PBEsol on HSE06 geometries run on wurtzite aluminum nitride [P6₃mc], zirconium–hafnium complex (Zr_Al–Hf_Al), charge 0, spin 1, about Cs symmetry, nucleus: Al with 4 N at 1.85 to 1.89 Å, 3.23 Å from the atom with the most spin, mean of 2 alike (remark: the ground state is unsure; the isotropic part lacks core polarization) finished: ²⁷Al Fermi contact coupling A_iso = 11.7 MHz, axial part b of the aluminum-27 hyperfine interaction (A∥ = A_iso + 2b) = 0.75 MHz